TaCuSi2 [P4/nmm] was studied in DFT (PBEsol), where its mean atomic volume equals 13.7 Å3/atom.
Au2N2C2SO [No. 6] was studied in HSE06+D3 (remark: without LO-TO splitting), where its ω_max(Γ) equals 2327 1/cm.